| crystal | symmetry | case | functional | calculated smallest direct gap [eV] | lab value |
|---|---|---|---|---|---|
| Ge2ZrTiO6 | P4mm | - | DFT-PBEsol | 2.612 | - |
| tetragonal Sr2TiSnO6 | P4/mmm | - | B3LYP | 4.888 | - |
| hexagonal SrIn2As2 | P63/mmc | uniaxial strain ε = -2.4% along [11-20] | DFT-HSE06 | 0.375 | - |
| tetragonal ordered In0.5Al0.5P | P-4m2 | biaxially strained by +1% in the (001) plane | B3PW91 | 2.753 | In0.5Al0.5P (alloy, F-43m): smallest direct gap = 2.61 eV (film, 6e+17 carriers per cm³, p-type cladding layer in laser structure, photoreflectance) |